Simulation summary

beta-silicon nitride in P63/m, arsenic substituting for nitrogen (As_N), charge +1, spin 1/2, on the N site with 3 Si at a mean 1.73 Å, about C3h symmetry, nucleus: Si with 4 N at 1.72 to 1.74 Å, 3.98 Å from the atom with the most spin, mean of 6 alike; r2SCAN on HSE06 geometries (remark: this charge is never the stable one); spin-up minus spin-down electron count in the atom's Voronoi cell: 0.000 electrons